Calculated properties

PET-OMAD-S (machine-learned potential) run on Pd5Cu2Sb [Fmmm], Ga substituting for Sb, 1 in 4 finished: energy of substitution = -0.20 eV
r2SCAN+rVV10 run on AlNb2C MAX phase, manganese dopant on an aluminum site (Mn(Al)), on 1 of 8 sublattice sites finished: energy of substitution = 1.14 eV